DFT results

C3A (Ca$_3$Al$_2$O$_6$) (No. 139)
functional: HSE06
computed band gap: 4.2 eV

CaLaMg$_4$As$_4$ (No. 12)
functional: r2SCAN
average volume per atom: 24 A^3/atom

In$_3$Al$_2$N$_3$P$_2$ (No. 160)
functional: r2SCAN
electronic density of states near the Fermi level (within about 0.2 eV): 0.058 states/eV per atom

CsK3H4 (I4/mmm)
functional: LDA
θ$_D$ from elastic constants: 234.5 K

NbRhCo4 (F-43m)
functional: PET-OMat-S (machine-learned potential)
polycrystalline longitudinal elastic wave velocity v$_l$: 5.680 km/s
aggregate shear-wave velocity V$_S$: 2.978 km/s
θ$_D$ from elastic constants: 428.1 K

ZnTeO$_4$ (No. 13)
functional: MACE-MPA-0 (machine-learned potential)
lowest optical phonon frequency at Γ (imaginary shown as negative): 86.93 cm⁻¹

ordered AlAs$_{0.25}$Sb$_{0.75}$ (No. 156)
functional: HSE06
computed E$_g$ (direct): 0.871 eV

ordered Li$_2$S$_{0.5}$Se$_{0.5}$ (No. 123)
functional: LDA
remark: without LO-TO splitting
highest phonon wavenumber at q = 0 (without LO–TO splitting): 498 cm⁻¹